Calculated properties

rhombohedral Bi4Se3 [No. 166]; rev-vdW-DF2; heat of formation: -0.27 eV per atom